When hexagonal Sr4Zn2GaSi5 [P-6m2, no. 187] is calculated with r2SCAN meta-GGA, the mean Bader charge (Sr) is 1.37 e, the mean Bader charge (Zn) is -0.32 e, the mean Bader charge (Ga) is -0.43 e and the mean Bader charge (Si) is -0.88 e. We ran r²SCAN+rVV10 on monoclinic C15H12O2 [P21, no. 4] and found that its mean Bader charge (C) is 0.11 e, its mean Bader charge (H) is 0.06 e and its mean Bader charge (O) is -1.20 e. When monoclinic K2SiS4 [C2/m, no. 12] is calculated with r²SCAN+rVV10, the mean Bader charge (K) is 0.84 e, the mean Bader charge (Si) is 2.69 e and the mean Bader charge (S) is -1.09 e. We ran r2SCAN meta-GGA on cubic FeRh2Zn [Fm-3m, no. 225] and found that its mean Bader charge (Fe) is 0.73 e, its mean Bader charge (Rh) is -0.57 e and its mean Bader charge (Zn) is 0.41 e. When orthorhombic La2Pt9In [Cmmm, no. 65] is calculated with r2SCAN meta-GGA, the mean Bader charge (La) is 1.77 e, the mean Bader charge (Pt) is -0.48 e and the mean Bader charge (In) is 0.83 e. We ran r2SCAN meta-GGA on Ru2HfGa [Fm-3m] and found that its mean Bader charge (Ru) is -0.94 e, its mean Bader charge (Hf) is 1.60 e and its mean Bader charge (Ga) is 0.29 e. We ran r²SCAN+rVV10 on Na3Ac2PuSe6 [C2/m] and found that its mean Bader charge (Na) is 0.86 e, its mean Bader charge (Ac) is 1.98 e, its mean Bader charge (Pu) is 1.75 e and its mean Bader charge (Se) is -1.38 e. We ran r2SCAN meta-GGA on monoclinic Ta3WB4 [Pm, no. 6] and found that its mean Bader charge (Ta) is 1.24 e, its mean Bader charge (W) is 0.59 e and its mean Bader charge (B) is -1.08 e.